When an H atom (neighbours Zn at 1.64 Å (which has 3 O), Ga at 1.76 Å (4 O); nearest O at 2.29 and 2.39 Å) at an O vacancy with one H 2.2 Å away (charge -1; as H on metal; the missing O was bonded to 2 Ga and 1 Zn; the metals nearest to the vacant site are Ga at 1.4 Å, Ga at 1.6 Å, Zn at 2.4 Å, Ga at 2.7 Å and Zn at 3.1 Å) in amorphous gallium zinc oxide with an atomic Ga:Zn ratio of 5:1 is calculated with LAK on r2SCAN geometries (remark: such values missed their lab check, which had only other elements; a learned potential made the glass; metals trap two of the electrons), the quadrupole coupling C_Q of ²H is 0.086 MHz and the field-gradient asymmetry η is 0.14.

When an H atom (of a hydroxyl; nearest O at 0.970 and 2.10 Å; its O has Ga at 1.98 Å (which has 5 O), Ga at 2.01 Å (5 O)) at interstitial H (charge -1; as a hydroxyl; nearest metals Ga at 2.4 Å, Ga at 2.5 Å, Ga at 2.8 Å, Ga at 3.0 Å and Ga at 3.0 Å) in amorphous form of Ga2O3 is calculated with LAK on r2SCAN geometries (remark: such values missed their lab check, which had only other elements; a learned potential made the glass; metals trap two of the electrons; includes a lasting rearrangement of the glass), the quadrupole coupling C_Q of ²H is 0.279 MHz and the field-gradient asymmetry η is 0.08.

When an H atom (neighbours Zn at 1.74 Å (which has 4 O), Zn at 1.78 Å (3 O); nearest O at 2.52 and 2.89 Å) at an O vacancy with one H 2.3 Å away (charge -1; as H on metal; the missing O was bonded to 1 In and 3 Zn; the metals nearest to the vacant site are In at 1.9 Å, Zn at 2.0 Å, Zn at 2.2 Å, Zn at 2.2 Å and In at 3.0 Å) in amorphous indium zinc oxide with an atomic In:Zn ratio of 1:1 is calculated with HSE06 on r2SCAN geometries (remark: such values missed their lab check, which had only other elements; a learned potential made the glass; it may ionize in a larger cell; metals trap two of the electrons, and in HSE06 such forms are almost never as stable as charge +1; the sign means little, as η is near 1), the quadrupole coupling C_Q of ²H is -0.034 MHz and the field-gradient asymmetry η is 0.91.

We ran r2SCAN on an H atom (neighbours Zn at 1.63 Å (which has 3 O), Zn at 1.67 Å (3 O); nearest O at 2.41 and 2.61 Å) at interstitial H (charge -1; as H on metal; nearest metals Zn at 1.6 Å, Zn at 1.7 Å, Zn at 2.8 Å, Ga at 3.0 Å and Zn at 3.1 Å) in amorphous Ga-Zn oxide (Ga:Zn = 2:1) (remark: such values missed their lab check, which had only other elements; a learned potential made the glass; usually not the lowest form at this charge) and found that its quadrupole coupling C_Q of ²H is 0.077 MHz and its field-gradient asymmetry η is 0.28.